Calculated properties

a mean-field microkinetic model on r²SCAN+rVV10//rev-vdW-DF2 (worse than guessing on published processes) predicts that thermal ALD of RhSi on Si-terminated MnP-type RhSi(011) (b < a < c) using Rh(CH2CHCH2)(CO)2 followed by SiH4 (doses: 10 Pa for 2 s then 100 Pa for 10 s, with 5 s purges) (remark: this model missed its lab check; growth from the precursor alone may be false; the model has no sink for the precursor's carbon, so any that stays limits growth; no growth of RhSi, with solid C favoured; that may be false, as this functional puts deposition too far uphill) has a net Rh loading per cycle at T = 200 °C of 0.0065 atoms/nm². a mean-field microkinetic model on RPBE//rev-vdW-DF2 (worse than guessing on published processes) gives Rh growth on Rh(211) by thermal ALD with (1,3-cyclohexadiene)(ethylcyclopentadienyl)rhodium followed by H2 (doses: 10 Pa for 2 s then 100 Pa for 10 s, with 5 s purges, chd: 1,3-cyclohexadiene) (remark: this model missed its lab check; every site acts as a step edge in the model; the precursor already loosens a ligand as it lands; the model has no sink for the precursor's carbon, so any that stays limits growth; self-limited growth; growth that counts as self-limited may still rise with the dose) a net Rh loading per cycle at T = 100 °C of 2.1 atoms/nm².